{"compound": "formation of COOH* and H* from HCOOH* on the Ru(0001) slab with Cp preadsorbed at a surface density of 1.3 nm⁻²", "system": "1.59 nm² of surface per periodic cell", "method": "harmonic transition-state theory on RPBE//rev-vdW-DF2", "remark": "any barrier to entering the layer is left out", "log10(reaction probability per collision from the gas) at 300 °C, site blocking by the layer ignored": -8.0}
{"compound": "CH3CH2I* → CH3CHI* + H* on Mo(110) precovered with 4.5 N(CH3)2/nm²", "system": "1.12 nm² of surface per periodic cell", "method": "harmonic transition-state theory on rev-vdW-DF2", "remark": "this method missed its lab check on clean surfaces' barriers; the layer rearranges into a higher form than its reference, and a lower one may exist; may be too fast, as any rise to the separated fragments isn't counted; a reactant or product has no intact minimum; further bonds break past the saddle", "log10(reaction probability per collision from the gas) at 300 °C, site blocking by the layer ignored": -14.8}